{"formula": "α-cristobalite SiO2(101) with 4.9 single silanols per nm²", "case": "surface O atom (bonded to Si, and to Si of the adsorbate; 0.1 Å above the adsorbate-free surface's top heavy atom) beside the adsorbed product of the step O-SiMe2(NMe2)* + H2O → O-SiMe(NMe2)(OH)* + CH4 (earlier: SiMe2(NMe2)2 binds at O-H and loses NMe2 as HNMe2), coverage 0.61 per nm²", "xc": "PBEsol ΔSCF on r2SCAN+rVV10 geometries", "remark": "its lab check passed, but had no case like this; the product may have lower forms", "core-level O 1s binding energy (from the vacuum level of the adsorbate-free surface, calibrated to one measured line) [eV]": 537.79, "core-level O 1s binding-energy shift (relative to the substrate's own line) [eV]": -0.15}
{"formula": "hydroxylated α-Al2O3(0001) surface with 15.3 bridging OH groups per nm²", "case": "O atom (in a molecule with no bond to the surface; bonded to C; accepting 2 H bonds from O) of intact adsorbed HCOOH, surface concentration Γ = 0.73 nm⁻²", "xc": "HSE06 ΔSCF on r2SCAN+rVV10 geometries", "core-level O 1s binding energy (from the vacuum level of the adsorbate-free surface, calibrated to one measured line) [eV]": 536.89, "core-level O 1s binding-energy shift (relative to the substrate's own line) [eV]": 2.73}
{"formula": "hydroxylated monoclinic HfO2(-111), with 2.3 terminal OH and 2.3 bridging OH per nm²", "case": "surface O atom (bonded to 3 Hf, and to Hf of the adsorbate; 1.5 Å below the adsorbate-free surface's top heavy atom) beside the adsorbed product of the step O-H* + O-Hf(NEt2)3* → (O)2Hf(NEt2)2* + HNEt2 (earlier: Hf(NEt2)4 binds at O-H and loses NEt2 as HNEt2), coverage 0.76 per nm²", "xc": "PBEsol ΔSCF on r2SCAN+rVV10 geometries", "remark": "its lab check passed, but had no case like this; the product may have lower forms", "core-level O 1s binding energy (from the vacuum level of the adsorbate-free surface, calibrated to one measured line) [eV]": 535.48, "core-level O 1s binding-energy shift (relative to the substrate's own line) [eV]": 0.13}